Crystal  System  Method  Remark  Thermodynamic charge-state transition energy (+1/0) measured from the valence band top of amorphous Al2O3 [eV]
V_O defect in the interface region of a-Al2O3 on a-SiO2  5.4 Å into the amorphous Al2O3 from interface 2, at a site bonded to 2 Al  r2SCAN meta-GGA  one site in one model; a metastable level in HSE06; the same calculation in HSE06 missed its lab check  2.76